DFT results

- monoclinic hafnium(IV) oxide (P21/c), tantalum interstitial, minimum-energy geometry along the jump path: PBEsol (remark: a rival form or path lies close; the supercell may bias an open shell's anisotropy; not checked against measurements) lowest of the three principal elastic dipole components, charge +2, Fermi level pinned to the VBM (positive = lattice dilation) 9.5 eV, intermediate principal value of the force dipole tensor (elastic dipole, positive for dilation of the crystal) in the +2 charge state, EF at the valence band top 19.8 eV, maximum principal elastic dipole, charge +2, EF − E_VBM = 0 (positive for expansion) 23.5 eV